First-principles data

* nickel palladium silicide (Ni<sub>3</sub>PdSi<sub>4</sub>) [#11]: r²SCAN unscreened plasma frequency 5.0 eV, square root of the mean-square Fermi velocity 0.68 ×10⁶ m/s, Allen–Dynes logarithmically averaged phonon energy 21 meV, coupling-weighted RMS phonon energy 26 meV, λ⟨ω²⟩ 200 meV², phonon energy at which the cumulative electron-phonon coupling λ(ω) reaches half its total 20 meV
* lanthanum nickel antimonide (La<sub>2</sub>NiSb<sub>4</sub>) [#115]: PBEsol with spin–orbit coupling unscreened plasma frequency 3.3 eV, square root of the mean-square Fermi velocity 0.46 ×10⁶ m/s, density of states at the Fermi level for both spins 0.54 per eV per atom, λ<sub>ep</sub> 0.39, λ<sub>tr</sub> 0.41, phonon energy at 50% of the integrated transport EPC strength λ<sub>tr</sub> 12 meV